DFT results

Ti3WC4 (P63/mmc) | DFT (r2SCAN) | formation energy -0.80 eV per atom
La<sub>6</sub>Bi<sub>8</sub>O<sub>21</sub> (No. 12) | DFT (r2SCAN) | shear modulus μ 19 GPa | Young's modulus 47 GPa